Q: What does r2SCAN give for boron oxide (R3, No. 146)?
A: The formation energy from the elements is -2.5 eV per atom.
Experiment gives B2O3 (phase not stated) a formation enthalpy of -2.6398 eV/atom (298.15 K).